Simulation summary

Q: What does r2SCAN give for trigonal BaSbBiO6 (P312)?
A: The volume is 16.7 Å³ per atom.

Q: What does PBEsol give for Sc3ZnO (P63/m)?
A: The density of states N(E) averaged over approximately E_F ± 0.2 eV is 1.022 states/eV per atom, the Voigt–Reuss–Hill shear modulus is 52.73 GPa, the Hill Young's modulus E_H is 133.0 GPa, the single-crystal elastic constant C11 is 185.1 GPa, the single-crystal elastic constant C12 is 53.64 GPa and the single-crystal elastic constant C13 is 40.32 GPa.

Q: What does r2SCAN give for hexagonal YNi3Au2 (P6/mmm) (same cell size and shape as YNi3Cu2)?
A: The lowest q = 0 optical phonon frequency ν_opt (minus sign if imaginary) is 11.91 cm-1.

Q: What does MEAM (force field) give for tetragonal Mn4Fe3Ni (P4/mmm)?
A: The K_0 is 154 GPa.

Q: What does PBEsol+D3(BJ) give for monoclinic ordered InP0.8Sb0.2 (Cm)?
A: The volume is 26.6 Å³ per atom.

Task: estimate the PBEsol result for trigonal K4SeSO6 (P3m1) (biaxially strained by -3% in the (0001) plane, cell otherwise fixed) (remark: without LO-TO splitting).
Answer: maximum zone-center phonon frequency (no LO-TO splitting) 960 cm-1

Q: What does PBEsol give for trigonal HgBe3Se3Te (P3m1)?
A: The density of states N(E) averaged over approximately E_F ± 0.2 eV is 0.352 states/eV per atom.

Task: estimate the PBEsol result for monoclinic ordered Ta0.5Nb0.5As2 (Cm) (+3% [001] uniaxial strain, lateral dimensions fixed) (remark: without LO-TO splitting).
Answer: maximum zone-center phonon frequency (no LO-TO splitting) 272 cm-1